crystal, symmetry, case, theory, remark, specific surface energy [J/m²]
4H-ZnS, P63mc, "(10-10) surface, 6.7 Å film", PBEsol+D3, doubtful: it includes the strain energy of another functional's geometry, 0.8